r2SCAN+rVV10 gives the etch step *Cu + *OH + HCl(g) → *Cu-Cl + H2O(g) (HCl turning OH into H2O; once the site has reacted with 1 HCl) on clean Cu$_{2}$O(111) surface (1.24 nm² surface cell) (remark: other bonds change too; the surface is metastable, as it has a lower form) a Cu-Cl distance in the product between the atoms that were meant to bond of 2.79 Å.